Computed values

compound & space group & system & theory & remark & result \\
\hline
Mg2STe & R3m & neutral Mg vacancy (next to 1 S and 3 Te), 64-atom cell & MS0 & - & calculated widest gap near the Fermi level 1.834 eV; calculated gap between filled and empty levels 0.352 eV \\
brownmillerite-type Sr$_{2}$In$_{2}$O$_{5}$ & - & aluminum atom occupying an indium lattice site (AlIn) (6-fold site), 1 out of 8 & PBEsol & - & substitution energy -3.45 eV \\
Sc3Cu & Immm & (010) surface, 4.8 Å film & vdW-DF2 & - & density of states within about 0.2 eV of the Fermi level 2.029 states/eV per atom \\
InBiTe2 & R3m & - & HSE06 & - & volume 35.2 Å³ per atom \\
Ba-Pd-Cu compound Ba$_{8}$Pd$_{3}$Cu & R-3m & neutral vacant barium site (VBa) (next to 3 Pd), 24-atom supercell, referenced to the pure elements & r2SCAN & - & formation energy 2.06 eV \\
(100) Ag$_{2}$InBS$_{4}$ surface & I-4 & slab thickness = 11.1 Å & PBEsol & - & ionization potential 4.88 eV \\
(110) FrAt surface & Pm-3m & slab thickness = 6.6 Å & PBEsol & - & ionization potential 4.81 eV \\
nickel indium tin selenide Ni$_{3}$InSnSe$_{2}$ & R-3m & - & PBEsol & - & density of states within about 0.4 eV of the Fermi level 0.524 states/eV per atom \\
D03 Fe$_{3}$Si & - & indium atom occupying a silicon lattice site (InSi), 1 out of 8 & PBEsol & - & lattice constant a 5.581 Å; mean distance from the doped site to its 8 nearest neighbours 2.526 Å; change in volume per atom 2.940 % \\
titanium platinum nickel germanide Ti$_{4}$Pt$_{3}$NiGe$_{4}$ & Amm2 & neutral vacant germanium site (VGe) (next to 1 Ni, 3 Pt and 6 Ti), 24-atom supercell, referenced to the pure elements & r2SCAN & - & formation energy 4.15 eV \\
zirconium tungsten molybdenum sulfide Zr$_{2}$WMoS$_{8}$ & Pmm2 & - & r2SCAN & - & density of states within about 0.4 eV of the Fermi level 0.510 states/eV per atom \\
Mg-Rh-Zn compound MgRhZn & I4mm & lithium atom occupying a magnesium lattice site (LiMg), 1 out of 9 & r2SCAN+SOC & doubtful & substitution energy 0.37 eV \\